Calculated properties

[PBEsol] Co₃Cu₂Ni in C2/m: ⟨d⟩ from the Ni site to its 12 NNs = 2.470 Å
[PET-MAD-S 1.6 (machine-learned potential)] CsCdAlP₂ in C2/m: average volume per atom = 28.2 A^3/atom